Calculated properties

Q: What does PBEsol on HSE06 geometries give for a vacancy of Ge next to interstitial H in rutile GeO2 (P42/mnm) (charge -2, spin 1/2, about Cs symmetry, nucleus: Ge with 6 O at 1.76 to 1.97 Å, 1.91 Å from the atom with the most spin)?
A: The e²qQ/h of ⁷³Ge is 23.8 MHz and the ∫(ρ↑ − ρ↓) dV over the atom's Voronoi cell is -0.007 electrons.